| Compound | Symmetry | Case | Method | Remark | Result | experiment |
|---|---|---|---|---|---|---|
| ordered Al0.25In0.25Ga0.5As | Pm, No. 6 | - | DFT (PBEsol) | - | average volume per atom 24.0 Å3/atom | - |
| ordered Ga0.25In0.75Sb0.5As0.5 | Pmm2, No. 25 | - | PET-OMat-S+D3(BJ) (machine-learned potential) | - | average volume per atom 30.2 Å3/atom | - |
| ordered Hf0.5Zr0.5O2 | P2_1/m, No. 11 | - | HSE06@PBE | - | computed energy band gap 6.23 eV | - |
| CrHf2N3 | P-3m1, No. 164 | - | DFT (PBE) | - | DOS within ~0.2 eV of E_F 0.323 states/eV per atom; spin polarisation near the Fermi level -10.86 %; highest spin magnetic moment among all atomic sites 2.015 Bohr magnetons | - |
| SnCuO2 | P4mm, No. 99 | two-dimensional structure, 2-layer stack | vdW-DF-cx | - | DOS within ~0.2 eV of E_F 0.388 states/eV per atom | - |
| In2SrP2 | P6_3/mmc, No. 194 | neutral interstitial Li, 30-atom supercell | DFT (PBE) | doubtful | total magnetic moment per cell 0.136 Bohr magnetons; highest spin magnetic moment among all atomic sites 0.003 Bohr magnetons | - |
| ordered Sn0.25Ge0.25Si0.5O2 | C2, No. 5 | - | SevenNet-l3i5+D3(BJ) (machine-learned potential) | - | highest Γ-point phonon frequency of the simulation cell 1149 cm^-1 | - |
| ordered Sn0.125Si0.375Ge0.5 | R3m, No. 160 | substitutional Al impurity at the Sn site, on 1 of 4 sublattice sites | PET-OMAD-S (machine-learned potential) | - | energy of substitution -0.19 eV | - |
| CrNaSSe | R3m, No. 160 | (11-20)-oriented surface, slab thickness = 7.4 Å | DFT (LDA) | doubtful: it includes the strain energy of another functional's geometry | surface energy 0.93 J/m2 | - |
| NbBiS2Se2 | Pm, No. 6 | two-dimensional structure, 3-layer stack | PBE+D3(BJ) | - | average nearest-neighbor distance ⟨d_NN⟩ 2.523 Å; geometric thickness (center to center of the outermost atoms) 14.65 Å; average layer spacing d_avg 5.737 Å | - |
| NiAl3 | Pm-3m, No. 221 | (111)-oriented surface, slab thickness = 11.1 Å | EAM (force field) | - | surface energy 1.26 J/m2 | - |
| Si7Ge | P-43m | - | DFT (PBE) | - | highest Γ-point phonon frequency of the simulation cell 494.9 cm^-1 | - |
| Si2CGe | P3m1, No. 156 | - | DFT (PBEsol) | - | average volume per atom 15.1 Å3/atom | - |
| vacancy-ordered double perovskite caesium hexachloroplumbate(IV) | Fm-3m, No. 225 | substitutional Ga impurity at the Pb site, on 1 of 4 sublattice sites | DFT (PBE) | - | energy of substitution 0.09 eV | - |
| NiHfO3 | R-3 | - | DFT (PBE) | - | bulk modulus B 160 GPa | - |
| CdZnSeTe | P3m1 | (11-20) surface, 6.4 Å film | DFT (PBE) | - | EA 3.68 eV | - |
| Ni2CoSi6 | P-3m1, No. 164 | (10-10)-oriented surface, slab thickness = 9.8 Å | DFT (PBEsol) | - | surface energy 1.81 J/m2 | - |
| tin antimonide | I-4m2, No. 119 | - | MACE-MPA-0 (machine-learned potential) | - | formation energy 0.03 eV atom⁻¹ | - |
| CsCl-type RuSc | - | substitutional Zr impurity at the Sc site, 25% Zr-doped | DFT (r2SCAN) | - | DOS within ~0.4 eV of E_F 0.615 states/eV per atom | - |
| In3GaPSbAs2 | Pm | - | DFT (LDA) | - | alloy formation enthalpy from the Pmm2 parent compounds In3GaPAs3 and In3GaPSb3 12.56 meV per atom | - |
| α-MoO3 | Pnma | sheet, 1 layer | r2SCAN+rVV10 | - | EA 6.90 eV | MoO3 (Pnma): electron affinity = 6.4 eV |
| ordered GeS0.5Se0.25Te0.25 | Pm, No. 6 | - | DFT (r2SCAN) | - | hole effective mass m_h* harmonically averaged over directions 0.362 m0 | - |
| YFeAsS | P4/nmm, No. 129 | (100)-oriented surface, slab thickness = 6.7 Å | DFT (PBE) | - | highest spin magnetic moment among all atomic sites 2.164 Bohr magnetons | - |
| hexagonal-diamond germanium | - | (10-10)-oriented surface, H-terminated 13.8 Å slab | HSE03 | - | computed energy band gap 0.93 eV | - |